We ran r²SCAN+rVV10 on LiInSe₂ (space group Pna2₁) and found that its formation energy is -1.03 eV per atom. We ran Boltzmann equation in r²SCAN on TiO₂ (space group C2/m) (temperature: 300) and found that its mean lattice thermal conductivity at 300 K by the Boltzmann equation in r2SCAN is 7.00 W/(m K), its lattice thermal conductivity in r2SCAN at 300 K in the worst direction is 2.12 W/(m K), its ratio of the lattice thermal conductivity in r2SCAN at 300 K in the best direction to that in the worst is 4.8, its mean width of the phonons, as a share of their frequency, in r2SCAN at 300 K is 2.5 % and its share of the lattice thermal conductivity that is tunnelling between modes at 300 K by the Boltzmann equation in r2SCAN is 9.88 %. In the lab, TiO2 (P42/mnm) shows a thermal conductivity of 8.4 W/(m K) (polycrystal, 300 K, sample density 4157 kg/m3). When Y₃GeS₂ (space group P3₁12) is calculated with r²SCAN, the shear modulus is 58 GPa and the Young's modulus is 142 GPa. We ran perturbation theory (r²SCAN+U) on TlCuO (space group I4₁/a) (temperature: 900, bands: hse06, carriers: electrons, doping: 19) and found that its electronic permittivity, as AMSET was given it is 7.1. When Be5Se4S (space group I-4m2) (temperature: 300, mass of: Be, mass: 65.4) is calculated with Boltzmann equation in PET-MAD, on a structure that the potential relaxed and DFT didn't, with Be's mass set to 65.4, the mean lattice thermal conductivity at 300 K by the Boltzmann equation in a learned potential, with one element's mass changed is 31.62 W/(m K), the lattice thermal conductivity in its best direction at 300 K by the Boltzmann equation in a learned potential, with one element's mass changed is 35.47 W/(m K), the lattice thermal conductivity in its worst direction at 300 K by the Boltzmann equation in a learned potential, with one element's mass changed is 23.92 W/(m K), the ratio of the best direction's lattice thermal conductivity to the worst's at 300 K by the Boltzmann equation in a learned potential, with one element's mass changed is 1.48, the mean lattice thermal conductivity with one isotope of each element at 300 K by the Boltzmann equation in a learned potential, with one element's mass changed is 32.67 W/(m K) and the mean width of the phonons, as a share of their frequency, at 300 K by the Boltzmann equation in a learned potential, with one element's mass changed is 0.62 %. When InP₂N₄ (space group P6̄2m) is calculated with HSE06, the net magnetic moment is 0.00 μB per atom. We ran r²SCAN on a (2 1 1)-oriented ScAuSi surface (space group F4̄3m) and found that its surface energy is 1.10 J/m². When PtTiO₄ (space group Cmmm) is calculated with r²SCAN, the density is 7.96 g/cm³, the energy above competing phases is 14 meV/atom and the cohesive energy is 5.58 eV/atom.